DFT results

At the DD-PBE0 level, substitutional Ti replacing Hf at the monoclinic HfO2 (011) twin boundary (charge 0e, solute coverage 1/1.13 nm⁻²) (remark: not checked against measurements) shows a segregation energy from a substitutional site in bulk HfO2 (negative if bound) (most stable site) of -0.46 eV.